Simulation summary

Calculations on AgCuAlGaSe4 [Pm] with revTPSS yield an average volume per atom of 23.2 Å^3/atom.